Task: estimate the optB88-vdW result for the (001) surface of CsAuSe2S (space group C2/c) (10.6 Å film).
Answer: ionization potential 5.03 eV

Q: What does TASK give for a (100)-oriented Fr5Br4I surface (space group Immm) (7.9 Å film)?
A: The ionization potential is 5.33 eV.

Task: estimate the GGA-PBEsol result for a (11-20)-oriented YGaN2 surface (space group P3m1) (7.0 Å film).
Answer: ionization potential 3.73 eV

Q: What does HSE06 hybrid DFT give for a two-dimensional (2D) nanosheet of CaTlTeI (space group R3m) (1 layer) (remark: doubtful)?
A: The ionization potential is 6.49 eV.